Simulation summary

DFT-PBEsol run on Ar at a Σ17(530)[001] STGB of bcc Mo, Γ = 1/0.87 atoms/nm² (remark: only its sign in r2SCAN was checked against measurements) finished: solute-induced change in the work of separation per solute atom in the Rice-Wang model, lowest-energy site on either fracture surface (negative = embrittling) = -6.30 eV
HISS run on 4H-silicon carbide (space group P63mc), V_Si–H_i center, h configuration on the Si sublattice, M(q = -1) = 2 μ_B, M(q = -2) = 1 μ_B, with the q = -2 state metastable (remark: the spin is unsure; such values missed their lab check) finished: PL FWHM (0 K, hole capture, initial charge -2) = 0.36 eV
DFT (r2SCAN) run on anatase titanium dioxide, Zn_Ti defect, μ_tot(q = +2) = 2 μB, μ_tot(q = +1) = 1 μB (remark: the same atoms are lower as another defect; one charge would lose its carrier to a band; the host also self-traps holes; such energies were too low in their lab check) finished: vertical photoionization energy for hole emission from charge state +2 = 0.97 eV
PBE0-D3(BJ)/SMD//B3LYP-D4 with no outer waters run on aqueous conversion of [Pb(C2H3N3)2(H2O)3]²⁺ (roughly square pyramidal, singlet, ligand bound by 2 ring N, protonated at ring N ×2) to [Pb(C2H3N3)2(H2O)2]²⁺ (seesaw, singlet, ligand bound by 2 ring N, protonated at ring N ×2), balanced by liquid water; ligand, in any protonation state: 1,2,4-triazole (remark: not checked against measurements) finished: standard free energy change ΔG° at 25 °C = -3.9 kJ mol⁻¹